{"compound": "trigonal ordered ZrSe₀.₅Te₁.₅", "space_group": "#156", "system": "neutral Te vacancy (site 3 of 3), supercell size: 24 atoms, reference: pure elements", "method": "PET-OMAD-S (machine-learned potential)", "remark": "doubtful: it includes the strain energy of another functional's geometry", "formation energy [eV]": 1.57}
{"compound": "Zn4Se2STe", "space_group": "Pmm2", "method": "DFT (PBE)", "calculated band gap [eV]": 0.84}
{"compound": "tetragonal Ti₂Cu", "space_group": "#139", "system": "Au dopant on a Cu site, doped with 11.1% gold", "method": "DFT (PBEsol)", "density of states within about 0.4 eV of the Fermi level [states/eV per atom]": 0.765}
{"compound": "(112̄0) rhombohedral MnNiTe₂ surface", "space_group": "#166", "system": "t_film = 3.8 Å", "method": "DFT (PBEsol)", "remark": "doubtful", "surface energy [J/m2]": 0.57}
{"compound": "rhombohedral Cd₅Zn₂SSe₆", "space_group": "#160", "system": "neutral Cd-on-Zn antisite (site 2 of 2), periodic cell with 42 atoms", "method": "r2SCAN+D3(BJ)-ATM", "calculated widest gap near the Fermi level [eV]": 1.135, "calculated gap between filled and empty levels [eV]": 1.135}
{"compound": "SrPbHf2Si6O18", "space_group": "P312", "method": "LAK", "remark": "doubtful: it includes the strain energy of another functional's geometry", "energy of mixing from PbHfSi3O9 and SrHfSi3O9 in the P-6c2 structure [meV/atom]": -0.108}
{"compound": "rutile VO2", "space_group": "P42/mnm", "system": "(001) surface, 4.3 Å film", "method": "DFT (PBE)", "mean distance to the nearest neighbour [Å]": 1.812, "distance between the film's outermost nuclei [Å]": 2.759, "shortest distance between two atoms [Å]": 1.800}
{"compound": "Li2ReCl6", "space_group": "R-3", "system": "sheet, 2 layers", "method": "PBE+D3(BJ)", "ionization potential [eV]": 6.46}
{"compound": "WMoSO₃", "system": "freestanding sheet", "method": "PBEsol+U", "remark": "doubtful", "ionization potential [eV]": 5.22}
{"compound": "tetragonal Ti₃NbN₄", "space_group": "#139", "method": "DFT (PBE)", "density of states within about 0.2 eV of the Fermi level [states/eV per atom]": 0.447}
{"compound": "hexagonal ordered GaTe₀.₅Se₀.₅", "space_group": "#186", "system": "freestanding sheet, 3 ML", "method": "DFT-LDA", "remark": "doubtful", "ionization potential [eV]": 4.66}
{"compound": "cubic NiRu₃Al₄", "space_group": "#229", "method": "r2SCAN meta-GGA", "shear modulus (Hill average) [GPa]": 123.5, "Young's modulus (Hill average) [GPa]": 309.9, "highest zone-centre vibration of the computed cell [cm⁻¹]": 381.1, "energy of mixing from RuAl and NiAl in the Pm-3m structure [meV/atom]": -51.06, "Poisson's ratio (Hill average)": 0.255, "longitudinal speed of sound in a polycrystal [km/s]": 7.046}